Formula; Symmetry; Functional; Result
Sr₂Ag₃RuO₆; C2/m; DFT-r2SCAN; "magnitude of e²qQ/h at the Ru site 40.9 MHz; maximum ruthenium nuclear quadrupole resonance (NQR) frequency 12.3 MHz"
Sc2Zr2Ag; I4/mmm; DFT-r2SCAN; "magnitude of e²qQ/h at the Zr site 0.893 MHz; maximum zirconium nuclear quadrupole resonance (NQR) frequency 0.268 MHz; Vzz at the Ag nucleus -3.74 ×10²¹ V/m²; ηQ(Ag) 0.00"
Sc₄TiAl; Cmmm; DFT-r2SCAN; "magnitude of e²qQ/h at the Al site 0.954 MHz; maximum aluminum nuclear quadrupole resonance (NQR) frequency 0.265 MHz"
AuAlBi; P4/nmm; DFT-r2SCAN; "magnitude of e²qQ/h at the Bi site 191 MHz; maximum bismuth nuclear quadrupole resonance (NQR) frequency 31.9 MHz"
RbGdMnS3; Cmcm; r2SCAN+rVV10; "magnitude of e²qQ/h at the Gd site 269 MHz; maximum gadolinium nuclear quadrupole resonance (NQR) frequency 140 MHz; Vzz at the Mn nucleus -3.92 ×10²¹ V/m²; ηQ(Mn) 0.30; magnitude of e²qQ/h at the Mn site 31.3 MHz; maximum manganese nuclear quadrupole resonance (NQR) frequency 9.24 MHz"
Sc2ZrRu3; P-3m1; DFT-r2SCAN; "magnitude of e²qQ/h at the Zr site 2.98 MHz; maximum zirconium nuclear quadrupole resonance (NQR) frequency 0.893 MHz"
BaPtBiAs; Cmcm; r2SCAN+rVV10; "magnitude of e²qQ/h at the Bi site 405 MHz; maximum bismuth nuclear quadrupole resonance (NQR) frequency 67.3 MHz; Vzz at the As nucleus 24.6 ×10²¹ V/m²; ηQ(As) 0.47; magnitude of e²qQ/h at the As site 185 MHz; maximum arsenic nuclear quadrupole resonance (NQR) frequency 95.7 MHz"
blödite-type Na₂Mn(SO₄)₂·4H₂O; -; r2SCAN+U; "magnitude of e²qQ/h at the Mn site 13.8 MHz; maximum manganese nuclear quadrupole resonance (NQR) frequency 3.95 MHz; Vzz at the S nucleus -1.03 ×10²¹ V/m²; ηQ(S) 0.38; magnitude of e²qQ/h at the S site 1.73 MHz; maximum sulfur nuclear quadrupole resonance (NQR) frequency 0.887 MHz"
C₄H₄BrCsN₂O₃; P2₁/c; r2SCAN+rVV10; "magnitude of e²qQ/h at the Br site 35.0 MHz; maximum bromine nuclear quadrupole resonance (NQR) frequency 19.4 MHz"
Cs₂Sr(CO₃)₂; R-3m; DFT-r2SCAN; "magnitude of e²qQ/h at the Sr site 29.3 MHz; maximum strontium nuclear quadrupole resonance (NQR) frequency 4.89 MHz; Vzz at the C nucleus 3.04 ×10²¹ V/m²; ηQ(C) 0.00; Vzz at the O nucleus -12.3 ×10²¹ V/m²; ηQ(O) 0.99"
Na₂MnGa₂O₆; C2/m; r2SCAN+U; "magnitude of e²qQ/h at the Mn site 10.6 MHz; maximum manganese nuclear quadrupole resonance (NQR) frequency 2.82 MHz; Vzz at the Ga nucleus 3.24 ×10²¹ V/m²; ηQ(Ga) 0.27; magnitude of e²qQ/h at the Ga site 13.4 MHz; maximum gallium nuclear quadrupole resonance (NQR) frequency 6.78 MHz"
Sb₂O₂Se; I4/mmm; DFT-r2SCAN; "magnitude of e²qQ/h at the O site 0.218 MHz; maximum oxygen nuclear quadrupole resonance (NQR) frequency 0.065 MHz; Vzz at the Se nucleus 1.60 ×10²¹ V/m²; ηQ(Se) 0.00"
La₂Pd₂In; Immm; DFT-r2SCAN; "magnitude of e²qQ/h at the Pd site 246 MHz; maximum palladium nuclear quadrupole resonance (NQR) frequency 73.7 MHz; Vzz at the In nucleus 2.27 ×10²¹ V/m²; ηQ(In) 0.32; magnitude of e²qQ/h at the In site 42.4 MHz; maximum indium nuclear quadrupole resonance (NQR) frequency 7.00 MHz"
LuAg₆O₈Cl; Fm-3m; DFT-r2SCAN; "magnitude of e²qQ/h at the O site 6.81 MHz; maximum oxygen nuclear quadrupole resonance (NQR) frequency 2.04 MHz"
Hf₂Co₂Ir₂GaAl; P-4m2; DFT-r2SCAN; "magnitude of e²qQ/h at the Ga site 0.273 MHz; maximum gallium nuclear quadrupole resonance (NQR) frequency 0.136 MHz; Vzz at the Al nucleus -0.03 ×10²¹ V/m²"
Ta2PtSe4S2; C2/m; r2SCAN+rVV10; "magnitude of e²qQ/h at the S site 11.4 MHz; maximum sulfur nuclear quadrupole resonance (NQR) frequency 5.73 MHz"